DFT results

R32 Ni3S2(10-11) on R3m CsGeI3(11-20) / r²SCAN+rVV10 (remark: this method failed a lab check: work of separation) / work of separation (WoS): 0.36 J m-2
hexagonal Hf5Si3(10-10)/cubic SrTiO3(110) junction / r²SCAN+rVV10 / shortest film–substrate distance: 2.07 angstrom / interface dipole barrier: -0.19 eV
tetragonal CuInSe2(103)/tetragonal AgGaSe2(103) junction, coincidence cell 2 / r²SCAN+rVV10 / interfacial separation energy per unit area: 1.31 J m-2 / shortest cross-interface distance d_min: 2.43 angstrom / interface dipole potential step: -0.52 eV
orthorhombic Cu3Sn(100)/SiO2(101) (P41212) Schottky contact / r²SCAN+rVV10 with HSE06 band edges (remark: this method failed a lab check: a barrier's change between two metals on one substrate) / n-type Schottky barrier height: 3.15 eV / p-type Schottky barrier height: 4.41 eV
cubic LaZn(100)/orthorhombic TaVO5(100) Schottky contact / r²SCAN+rVV10 with HSE06 band edges (remark: this method failed a lab check: a barrier's change between two metals on one substrate) / n-type Schottky barrier height: 0.07 eV / p-type Schottky barrier height: 3.43 eV
ThO2(111) covered by Pt(001) / r²SCAN+rVV10 / vertical distance across the interface: 2.03 angstrom
antifluorite Li2O(111)/orthorhombic SrBi2Ta2O9(110) junction / r²SCAN+rVV10 / work of separation (WoS): 0.75 J m-2 / shortest film–substrate distance: 1.80 angstrom / interface dipole barrier: -1.44 eV
a-B0.7Sr0.3O1.35/GaN heterojunction / r2SCAN meta-GGA (remark: a learned potential made the glass) / dielectric layer mass density: 2.665 g/cm3 / ε_inf (insulator): 2.302
hexagonal C(0001)/rhombohedral RbDyS2(10-14) junction / r²SCAN+rVV10 (remark: this method failed a lab check: work of separation) / work of separation (WoS): 0.30 J m-2
Si(110) with a NiSi overlayer, with Ir segregated at the interface / r²SCAN with HSE06 band edges (remark: this method failed its lab check) / n-type Schottky barrier height: 0.57 eV / p-type Schottky barrier height: 0.55 eV
ZnO(000-1) with an Au5Sn overlayer / r²SCAN with HSE06 band edges (remark: this method failed its lab check) / n-type Schottky barrier height: 0.14 eV / p-type Schottky barrier height: 2.36 eV
trigonal La2O3(0001)/fcc Pt(100) junction / r²SCAN+rVV10 (remark: an idealized interface; this method failed its lab check) / frozen-ion inverse interfacial capacitance: 0.1 m²/F / frozen-ion interfacial contribution to the equivalent oxide thickness: 0.0 angstrom
cubic LaZn(100)/cubic CaO(100) Schottky contact / r²SCAN+rVV10 with HSE06 band edges (remark: this method failed a lab check: a barrier's change between two metals on one substrate) / n-type Schottky barrier height: 1.68 eV / p-type Schottky barrier height: 3.63 eV
cubic TaN(100)/rhombohedral LiTaO3(11-20) Schottky contact / r²SCAN+rVV10 with HSE06 band edges (remark: this method failed a lab check: a barrier's change between two metals on one substrate) / n-type Schottky barrier height: 0.66 eV / p-type Schottky barrier height: 4.58 eV
orthorhombic Si2CN4(100)/fcc Rh(111) junction / r²SCAN+rVV10 (remark: this method missed its lab check) / out-of-plane electronic dielectric constant of the film: 2.89
cubic MgAl2O4(100)/orthorhombic SrRuO3(010) junction / r²SCAN+rVV10 (remark: this method missed its lab check) / out-of-plane electronic dielectric constant of the film: 2.94